Computed values

Task: estimate the r2SCAN+SOC result for ScPdCu (No. 107).
Answer: average DOS within approximately ±0.2 eV of the Fermi level 0.578 states/eV per atom and Fermi-surface average of vF 4.260 10⁵ m/s

Task: estimate the DFT (r2SCAN) result for CaMg3H4P4 (No. 3) (remark: doubtful: it relaxed to a cell whose proportions differ from the given one's by over 8%).
Answer: directional harmonic mean hole mass ⟨1/mh*⟩⁻¹ 0.533 m_e, shear modulus (VRH average) 13.41 GPa, Hill Young's modulus EH 34.81 GPa, νH 0.298 and longitudinal wave velocity of the polycrystalline aggregate 5.034 km s⁻¹

Q: What does HSEsol+SOC give for AgCuO2 (No. 12) (remark: doubtful)?
A: The calculated E_gap is 0.69 eV.

Q: What does DFT (r2SCAN) give for YTlSnI6 (No. 149)?
A: The calculated E_gap is 2.97 eV.

Task: estimate the CHGNet 0.3.0 (machine-learned potential) result for NaAgAl2S4 (No. 82) (under biaxial strain of -2% in the (001) plane).
Answer: V/N 22.2 A^3/atom

Q: What does revM06 give for Ca2MgSe3 (No. 71)?
A: The lowest photon energy hν with α ≥ 10 μm⁻¹ is 5.648 eV, the reflectance R at λ = 589 nm is 13.88 %, the refractive index at 589 nm is 2.187, the k (589 nm) is 0.000, the refractive index at 193 nm is 3.084 and the k (193 nm) is 1.422.

Task: estimate the r2SCAN+D3(BJ) result for Ca3Sb2S4Te2 (No. 166) (under biaxial strain of -1.5% in the (0001) plane) (remark: without LO-TO splitting).
Answer: highest phonon wavenumber at q = 0 (without LO–TO splitting) 329 1/cm

Task: estimate the PBE0 result for Sr3Mg2Cu2As4 (No. 164) (remark: doubtful: the step to a band edge, which was taken from another method's bands, may not hold here).
Answer: calculated E_gap 1.61 eV

Task: estimate the hybrid DFT (HSE06) result for ZnPbHgSnS4 (No. 25).
Answer: V/N 22.9 A^3/atom

Q: What does DFT (PBEsol) give for LaPd2Ga (No. 194)?
A: The average DOS within approximately ±0.2 eV of the Fermi level is 0.505 states/eV per atom, the shear modulus (VRH average) is 34.30 GPa, the Hill Young's modulus EH is 92.13 GPa, the elastic constant C11 is 166.1 GPa, the elastic constant C12 is 90.23 GPa and the elastic constant C13 is 67.13 GPa.

Task: estimate the LAK result for Lu3InS (Pm-3m).
Answer: formation energy -0.82 eV atom⁻¹

Q: What does hybrid DFT (HSE06) give for CsRbOsO2F4 (Cm) (+3% biaxial strain in the (001) plane, other dimensions held)?
A: The calculated lowest direct bandgap is 3.217 eV.